gaseous BH2(NMe2), name: (dimethylamino)borane by binary-encounter-Bethe (BEB) theory on G0W0 levels//ωB97X-D3(BJ) (remark: not checked against measurements) -> total EI cross section (10 eV) 0.00877 Å², total EI cross section (12 eV) 0.270 Å², total EI cross section (15 eV) 1.17 Å², total EI cross section (20 eV) 3.60 Å², total EI cross section (30 eV) 7.26 Å², total EI cross section (50 eV) 10.2 Å²
gaseous GeH3(hmds), name: (bis(trimethylsilyl)amino)germane by binary-encounter-Bethe (BEB) theory on Hartree-Fock orbitals with an ωB97M-V threshold (remark: not checked against measurements) -> total EI cross section (10 eV) 0.242 Å², total EI cross section (12 eV) 0.729 Å², total EI cross section (15 eV) 3.14 Å², total EI cross section (20 eV) 10.2 Å², total EI cross section (30 eV) 20.2 Å², total EI cross section (50 eV) 28.0 Å²
gaseous Si(O)H, name: hydridooxosilicon by binary-encounter-Bethe (BEB) theory on G0W0 levels//ωB97X-D3(BJ) (remark: not checked against measurements) -> total EI cross section (10 eV) 0.00388 Å², total EI cross section (12 eV) 0.166 Å², total EI cross section (15 eV) 0.849 Å², total EI cross section (20 eV) 2.08 Å², total EI cross section (30 eV) 3.75 Å², total EI cross section (50 eV) 5.07 Å²
gaseous OsBr2, name: osmium dibromide by binary-encounter-Bethe (BEB) theory on G0W0 levels//ωB97X-D3(BJ) (remark: not checked against measurements) -> total EI cross section (10 eV) 0.115 Å², total EI cross section (12 eV) 0.902 Å², total EI cross section (15 eV) 3.42 Å², total EI cross section (20 eV) 7.11 Å², total EI cross section (30 eV) 11.4 Å², total EI cross section (50 eV) 14.2 Å²
gaseous Si(vinyl)F2, name: difluoro(vinyl)silicon by binary-encounter-Bethe (BEB) theory on G0W0 levels//ωB97X-D3(BJ) (remark: not checked against measurements) -> total EI cross section (10 eV) 0.0786 Å², total EI cross section (12 eV) 0.329 Å², total EI cross section (15 eV) 1.01 Å², total EI cross section (20 eV) 2.76 Å², total EI cross section (30 eV) 5.90 Å², total EI cross section (50 eV) 8.76 Å²
gaseous Si(SiH3)Cl2, name: dichloro(silyl)silicon by binary-encounter-Bethe (BEB) theory on G0W0 levels//ωB97X-D3(BJ) (remark: not checked against measurements) -> total EI cross section (10 eV) 0.198 Å², total EI cross section (12 eV) 0.564 Å², total EI cross section (15 eV) 2.54 Å², total EI cross section (20 eV) 6.38 Å², total EI cross section (30 eV) 11.3 Å², total EI cross section (50 eV) 14.5 Å²
gaseous S(OEt)2, name: diethoxosulfur by binary-encounter-Bethe (BEB) theory on Hartree-Fock orbitals with an ωB97M-V threshold (remark: not checked against measurements) -> total EI cross section (10 eV) 0.299 Å², total EI cross section (12 eV) 0.691 Å², total EI cross section (15 eV) 1.77 Å², total EI cross section (20 eV) 4.98 Å², total EI cross section (30 eV) 10.3 Å², total EI cross section (50 eV) 15.1 Å²
gaseous Fe(OH)2, name: dihydroxoiron by binary-encounter-Bethe (BEB) theory on G0W0 levels//ωB97X-D3(BJ) (remark: not checked against measurements) -> total EI cross section (10 eV) 0.0148 Å², total EI cross section (12 eV) 0.235 Å², total EI cross section (15 eV) 1.12 Å², total EI cross section (20 eV) 2.68 Å², total EI cross section (30 eV) 4.90 Å², total EI cross section (50 eV) 7.07 Å²
gaseous GaClI, name: chloroiodogallium by binary-encounter-Bethe (BEB) theory on G0W0 levels//ωB97X-D3(BJ) (remark: not checked against measurements) -> total EI cross section (10 eV) 0.134 Å², total EI cross section (12 eV) 1.01 Å², total EI cross section (15 eV) 3.19 Å², total EI cross section (20 eV) 6.25 Å², total EI cross section (30 eV) 9.72 Å², total EI cross section (50 eV) 11.9 Å²
gaseous WH2Cl3, name: trichlorodihydridotungsten by binary-encounter-Bethe (BEB) theory on G0W0 levels//ωB97X-D3(BJ) (remark: not checked against measurements; a structure keeps a stray imaginary mode) -> total EI cross section (10 eV) 0.130 Å², total EI cross section (12 eV) 0.506 Å², total EI cross section (15 eV) 2.43 Å², total EI cross section (20 eV) 6.65 Å², total EI cross section (30 eV) 11.9 Å², total EI cross section (50 eV) 15.7 Å²
gaseous TeHI, name: hydridoiodotellurium by binary-encounter-Bethe (BEB) theory on G0W0 levels//ωB97X-D3(BJ) (remark: not checked against measurements) -> total EI cross section (10 eV) 0.535 Å², total EI cross section (12 eV) 1.85 Å², total EI cross section (15 eV) 4.22 Å², total EI cross section (20 eV) 7.17 Å², total EI cross section (30 eV) 10.4 Å², total EI cross section (50 eV) 11.8 Å²
gaseous RuCl2(CO)3, name: tricarbonyldichlororuthenium by binary-encounter-Bethe (BEB) theory on Hartree-Fock orbitals with an ωB97M-V threshold (remark: not checked against measurements) -> total EI cross section (10 eV) 0.0284 Å²
gaseous RhCl(CO)2, name: dicarbonylchlororhodium by binary-encounter-Bethe (BEB) theory on Hartree-Fock orbitals with an ωB97M-V threshold (remark: not checked against measurements) -> total EI cross section (10 eV) 0.0531 Å²
gaseous GeCl2(NEt2), name: dichloro(diethylamido)germanium by binary-encounter-Bethe (BEB) theory on G0W0 levels//ωB97X-D3(BJ) (remark: not checked against measurements) -> total EI cross section (10 eV) 0.247 Å², total EI cross section (12 eV) 0.879 Å², total EI cross section (15 eV) 3.59 Å², total EI cross section (20 eV) 9.24 Å², total EI cross section (30 eV) 17.2 Å², total EI cross section (50 eV) 23.3 Å²
gaseous InH3(SMe2), name: (dimethyl sulfide)trihydridoindium by binary-encounter-Bethe (BEB) theory on G0W0 levels//ωB97X-D3(BJ) (remark: not checked against measurements) -> total EI cross section (10 eV) 0.0644 Å², total EI cross section (12 eV) 1.13 Å², total EI cross section (15 eV) 2.98 Å², total EI cross section (20 eV) 6.54 Å², total EI cross section (30 eV) 11.5 Å², total EI cross section (50 eV) 15.3 Å²
gaseous AlCl(SH), name: chloro(sulfanyl)aluminium by binary-encounter-Bethe (BEB) theory on G0W0 levels//ωB97X-D3(BJ) (remark: not checked against measurements) -> total EI cross section (10 eV) 0.200 Å², total EI cross section (12 eV) 0.759 Å², total EI cross section (15 eV) 2.51 Å², total EI cross section (20 eV) 5.40 Å², total EI cross section (30 eV) 8.78 Å², total EI cross section (50 eV) 10.9 Å²